Simulation summary

We ran r2SCAN on MgZnAgF₅ (space group Cmc2₁) and found that its ΔE_mix vs. Cmcm Mg₂AgF₅ and Cmcm Zn₂AgF₅ is 0.052 meV/atom.